First-principles data

SrHfRh2 [P4/mmm, tetragonal] by r2SCAN meta-GGA => mean Bader basin volume V_Bader of Sr 17.8 Å3, mean Bader basin volume V_Bader of Hf 13.1 Å3, mean Bader basin volume V_Bader of Rh 24.4 Å3
YScTe3 [P21/m, monoclinic] by r²SCAN+rVV10 => mean Bader basin volume V_Bader of Y 16.4 Å3, mean Bader basin volume V_Bader of Sc 11.9 Å3, mean Bader basin volume V_Bader of Te 44.7 Å3
Y2Co7 [R-3m, rhombohedral] by r2SCAN meta-GGA => mean Bader basin volume V_Bader of Y 14.5 Å3, mean Bader basin volume V_Bader of Co 14.4 Å3
Sr2ScZrAs4 [P2/m, monoclinic] by r²SCAN+rVV10 => mean Bader basin volume V_Bader of Sr 19.1 Å3, mean Bader basin volume V_Bader of Sc 11.5 Å3, mean Bader basin volume V_Bader of Zr 14.7 Å3, mean Bader basin volume V_Bader of As 33.8 Å3
Ti2V5W5 [P3m1, trigonal] by r2SCAN meta-GGA => mean Bader basin volume V_Bader of Ti 10.1 Å3, mean Bader basin volume V_Bader of V 11.5 Å3, mean Bader basin volume V_Bader of W 20.3 Å3
Ba6BiSb2I3 [C2/m, monoclinic] by r²SCAN+rVV10 => mean Bader basin volume V_Bader of Ba 31.6 Å3, mean Bader basin volume V_Bader of Bi 61.9 Å3, mean Bader basin volume V_Bader of Sb 60.1 Å3, mean Bader basin volume V_Bader of I 58.0 Å3
Rh5Ga4Al [P4/mmm, tetragonal] by r2SCAN meta-GGA => mean Bader basin volume V_Bader of Rh 17.3 Å3, mean Bader basin volume V_Bader of Ga 10.8 Å3, mean Bader basin volume V_Bader of Al 5.1 Å3
LiHoW2O8 [P2/c] by r2SCAN meta-GGA => mean Bader basin volume V_Bader of Li 3.4 Å3, mean Bader basin volume V_Bader of Ho 12.9 Å3, mean Bader basin volume V_Bader of W 9.0 Å3, mean Bader basin volume V_Bader of O 13.7 Å3
Pt2SnSb [Pmma] by r2SCAN meta-GGA => mean Bader basin volume V_Bader of Pt 21.6 Å3, mean Bader basin volume V_Bader of Sn 18.6 Å3, mean Bader basin volume V_Bader of Sb 20.4 Å3
SrCu2 [P6/mmm, hexagonal] by r2SCAN meta-GGA => mean Bader basin volume V_Bader of Sr 19.8 Å3, mean Bader basin volume V_Bader of Cu 23.1 Å3
BaRu2In9 [P6/mmm, hexagonal] by r2SCAN meta-GGA => mean Bader basin volume V_Bader of Ba 31.1 Å3, mean Bader basin volume V_Bader of Ru 20.4 Å3, mean Bader basin volume V_Bader of In 24.8 Å3
Rb2KCl3 [Immm, orthorhombic] by r²SCAN+rVV10 => mean Bader basin volume V_Bader of Rb 28.5 Å3, mean Bader basin volume V_Bader of K 22.1 Å3, mean Bader basin volume V_Bader of Cl 39.8 Å3
Zr4NbTe4 [I4/m, tetragonal] by r2SCAN meta-GGA => mean Bader basin volume V_Bader of Zr 16.6 Å3, mean Bader basin volume V_Bader of Nb 20.2 Å3, mean Bader basin volume V_Bader of Te 34.3 Å3
MnCrTi(PO4)3 [R3c] by r²SCAN+U => mean Bader basin volume V_Bader of Mn 11.6 Å3, mean Bader basin volume V_Bader of Cr 7.5 Å3, mean Bader basin volume V_Bader of Ti 6.8 Å3, mean Bader basin volume V_Bader of P 2.8 Å3, mean Bader basin volume V_Bader of O 15.3 Å3
YHf4Ru5 [P4/mmm, tetragonal] by r2SCAN meta-GGA => mean Bader basin volume V_Bader of Y 14.1 Å3, mean Bader basin volume V_Bader of Hf 12.9 Å3, mean Bader basin volume V_Bader of Ru 21.7 Å3
Cs2CaEuSb2 [P-4m2] by r²SCAN+rVV10 => mean Bader basin volume V_Bader of Cs 44.9 Å3, mean Bader basin volume V_Bader of Ca 17.2 Å3, mean Bader basin volume V_Bader of Eu 25.2 Å3, mean Bader basin volume V_Bader of Sb 64.4 Å3
RbNa(SH)2 [I4/m, tetragonal] by r2SCAN meta-GGA => mean Bader basin volume V_Bader of Rb 28.4 Å3, mean Bader basin volume V_Bader of Na 10.4 Å3, mean Bader basin volume V_Bader of H 7.1 Å3, mean Bader basin volume V_Bader of S 37.0 Å3
LaIrAl [Pnma, orthorhombic] by r2SCAN meta-GGA => mean Bader basin volume V_Bader of La 21.4 Å3, mean Bader basin volume V_Bader of Ir 31.7 Å3, mean Bader basin volume V_Bader of Al 9.8 Å3
La2Cu4Zn3Al [P-4m2, tetragonal] by r2SCAN meta-GGA => mean Bader basin volume V_Bader of La 22.4 Å3, mean Bader basin volume V_Bader of Cu 18.6 Å3, mean Bader basin volume V_Bader of Zn 16.8 Å3, mean Bader basin volume V_Bader of Al 13.2 Å3
Y12Co6Pb [Im-3, cubic] by r2SCAN meta-GGA => mean Bader basin volume V_Bader of Y 20.1 Å3, mean Bader basin volume V_Bader of Co 26.4 Å3, mean Bader basin volume V_Bader of Pb 48.5 Å3
C16H10N4O5 [C2/c] by r²SCAN+rVV10 => mean Bader basin volume V_Bader of C 8.7 Å3, mean Bader basin volume V_Bader of H 4.2 Å3, mean Bader basin volume V_Bader of O 16.2 Å3, mean Bader basin volume V_Bader of N 13.3 Å3
Li3Ni2OsO6 [C2/m, monoclinic] by r²SCAN+U => mean Bader basin volume V_Bader of Li 3.0 Å3, mean Bader basin volume V_Bader of Ni 8.5 Å3, mean Bader basin volume V_Bader of Os 10.5 Å3, mean Bader basin volume V_Bader of O 12.2 Å3
Pr2USe5 [Pnma, orthorhombic] by r²SCAN+rVV10 => mean Bader basin volume V_Bader of Pr 20.2 Å3, mean Bader basin volume V_Bader of U 20.0 Å3, mean Bader basin volume V_Bader of Se 29.4 Å3
BaAlSn3 [Cmcm, orthorhombic] by r2SCAN meta-GGA => mean Bader basin volume V_Bader of Ba 29.3 Å3, mean Bader basin volume V_Bader of Al 15.8 Å3, mean Bader basin volume V_Bader of Sn 34.6 Å3